{"compound": "CAl₄F₆O", "space_group": "#160", "method": "HSEsol", "computed smallest valence-to-conduction band gap at the same k-point [eV]": 3.502, "harmonic mean of the directional hole effective masses [m_e]": 1.010}